Q: What does DFT-r2SCAN give for S1 Sc5 Se4 (Immm)?
A: The minimum Sc–S interatomic distance is 2.58 Å and the minimum Sc–Se interatomic distance is 2.71 Å.

Q: What does DFT-r2SCAN give for Fe4 Ni15 Ru1 (P4/mmm)?
A: The minimum Fe–Ni interatomic distance is 2.48 Å, the minimum Ni–Ni interatomic distance is 2.48 Å and the minimum Ni–Ru interatomic distance is 2.50 Å.

Task: estimate the DFT-r2SCAN result for Mn2RhPt5 (Pbam).
Answer: minimum Mn–Pt interatomic distance 2.72 Å, minimum Pt–Pt interatomic distance 2.74 Å and minimum Rh–Pt interatomic distance 2.74 Å

Q: What does r²SCAN+rVV10 give for C11H16Cl2CuN4 (P-1)?
A: The minimum Cu–Cl interatomic distance is 2.29 Å.

Q: What does DFT-r2SCAN give for Fe2 Ge2 La2 N1 (C2/m)?
A: The minimum Fe–N interatomic distance is 1.85 Å, the minimum Fe–Ge interatomic distance is 2.45 Å and the minimum La–N interatomic distance is 2.70 Å.

Task: estimate the DFT-r2SCAN result for Tl3Np2TiS6 (C2/m).
Answer: minimum Ti–S interatomic distance 2.55 Å, minimum Np–S interatomic distance 2.77 Å and minimum Tl–S interatomic distance 3.17 Å

Task: estimate the DFT-r2SCAN result for HfTaIr (Pmmn).
Answer: minimum Ta–Ir interatomic distance 2.66 Å and minimum Hf–Ir interatomic distance 2.74 Å

Q: What does DFT-r2SCAN give for B1 Br1 O3 Zn2 (R-3c)?
A: The minimum B–O interatomic distance is 1.37 Å, the minimum Zn–O interatomic distance is 1.94 Å and the minimum Zn–Br interatomic distance is 2.42 Å.

Q: What does r²SCAN+rVV10 give for As1 Bi1 Ca2 In1 (P2_1/m)?
A: The minimum In–As interatomic distance is 2.67 Å, the minimum Ca–As interatomic distance is 2.97 Å and the minimum In–Bi interatomic distance is 3.23 Å.

Q: What does DFT-r2SCAN give for LaAu3Sb2 (P-1)?
A: The minimum Au–Sb interatomic distance is 2.73 Å and the minimum La–Au interatomic distance is 3.22 Å.

Q: What does DFT-r2SCAN give for Ru2 Sc1 Ti1 (Fm-3m)?
A: The minimum Sc–Ru interatomic distance is 2.71 Å and the minimum Ti–Ru interatomic distance is 2.71 Å.

Task: estimate the DFT-r2SCAN result for Co1 Ni1 Zr6 (I4/mmm).
Answer: minimum Zr–Co interatomic distance 2.79 Å, minimum Zr–Ni interatomic distance 2.79 Å and minimum Zr–Zr interatomic distance 3.16 Å